Calculated properties

formula	symmetry	case	theory	remark	result
Ru2 Ta1 Ti1	P4/mmm, tetragonal	-	PBE	-	average DOS within approximately ±0.2 eV of the Fermi level 0.823 states/eV per atom; avg. Fermi velocity vF 3.315 10⁵ m/s
ordered Hf0.5Zr0.5	P-6m2, hexagonal	(11-20) facet, 9.7 Å thick layer	LDA	doubtful	average DOS within approximately ±0.2 eV of the Fermi level 0.963 states/eV per atom